compound & space group & case & method & remark & result \\
\hline
Nb3C2 & R-3c & (0001) surface plane, d_slab = 7.5 Å & PET-OMat-S (machine-learned potential) & - & surface energy 2.99 J/m^2 \\
Sc6PtSe2 & P-62m & - & r2SCAN+SOC & - & electronic DOS in a window of about ±0.2 eV centered on the Fermi energy 1.046 states/eV per atom \\
Pd3Cu & Pm-3m & (311) surface, 11.5 Å film & DFT-HSE06 & doubtful: it includes the strain energy of another functional's geometry & surface energy 1.56 J/m^2 \\
ZnS & P3m1 & Na substituting for Zn (site 2 of 8), 1 in 24 & MS0 & doubtful & total magnetization of the cell 0.129 Bohr magnetons; maximum spin magnetic moment on a single atom 0.024 Bohr magnetons \\
rock-salt InP & Fm-3m & Sn substituting for P, 1 in 27 & optB88-vdW & doubtful: it includes the strain energy of another functional's geometry & substitution energy 0.39 eV \\
WInOBr4 & P-1 & - & r2SCAN+rVV10 & - & electronic DOS in a window of about ±0.4 eV centered on the Fermi energy 0.535 states/eV per atom \\
Mg3CdS4 & P-43m & - & DFT-PBEsol & - & shear modulus (VRH average) 18.03 GPa; Hill-averaged Young's modulus 49.11 GPa; CdS–MgS mixing energy (F-43m endmembers as reference) -0.762 meV atom⁻¹; polycrystalline Poisson's ratio ν (Hill average) 0.361; longitudinal sound speed in the polycrystalline material 5.427 km/s; v_t (polycrystal) 2.527 km/s \\
niobium(III) oxide (Nb2O3) & C2/c & (001) surface plane, d_slab = 9.2 Å & DFT-PBEsol & - & electronic DOS in a window of about ±0.2 eV centered on the Fermi energy 0.579 states/eV per atom \\
Hf3Ti3GeSi2 & P31m & Zr on the Hf site (ZrHf), 1-in-9 replacement & DFT-HSE06 & - & substitution energy -0.19 eV \\
Ti2AlC & R-3m & neutral C vacancy (VC), supercell of 28 atoms & DFT-PBEsol & - & electronic DOS in a window of about ±0.4 eV centered on the Fermi energy 0.585 states/eV per atom \\
BaCu4P2 & C2/m & Se on the P site (SeP), 1-in-10 replacement & DFT-HSE06 & - & electronic DOS in a window of about ±0.4 eV centered on the Fermi energy 0.227 states/eV per atom \\
Cd4HgO5 & C2/m & - & r2SCAN+D3(BJ) & - & E_f -1.08 eV per atom \\